Simulation summary

We ran DFT (PBEsol) on InGa2AlSb4 (I-4) and found that its elastic tensor component C<sub>33</sub> is 74.56 GPa, its elastic tensor component C<sub>44</sub> is 35.32 GPa, its isotropic Poisson ratio (VRH) is 0.266, its empirically estimated Vickers hardness is 4.177 GPa, its longitudinal wave speed c<sub>L</sub> in a polycrystal is 4.046 km/s and its polycrystalline transverse sound velocity is 2.285 km/s.
We ran HSE06 hybrid DFT on Ba1 O2 Sc2 (I4/mmm, tetragonal) and found that its elastic tensor component C<sub>33</sub> is 59.18 GPa, its elastic tensor component C<sub>44</sub> is 11.94 GPa, its isotropic Poisson ratio (VRH) is 0.247, its longitudinal wave speed c<sub>L</sub> in a polycrystal is 4.627 km/s, its polycrystalline transverse sound velocity is 2.681 km/s and its Debye characteristic temperature from elastic data is 305.1 K.
When Ga3 Mg1 Y4 (P4/mmm, tetragonal) is calculated with DFT (PBEsol), the elastic tensor component C<sub>33</sub> is 84.74 GPa, the elastic tensor component C<sub>44</sub> is 58.63 GPa, the isotropic Poisson ratio (VRH) is 0.267, the longitudinal wave speed c<sub>L</sub> in a polycrystal is 4.552 km/s, the polycrystalline transverse sound velocity is 2.568 km/s and the Debye characteristic temperature from elastic data is 300.3 K.
When KLi2AsS4 (I-42m) is calculated with DFT (PBEsol), the elastic tensor component C<sub>33</sub> is 33.56 GPa, the elastic tensor component C<sub>44</sub> is 16.09 GPa, the isotropic Poisson ratio (VRH) is 0.270, the longitudinal wave speed c<sub>L</sub> in a polycrystal is 4.556 km/s, the polycrystalline transverse sound velocity is 2.559 km/s and the Debye characteristic temperature from elastic data is 303.5 K.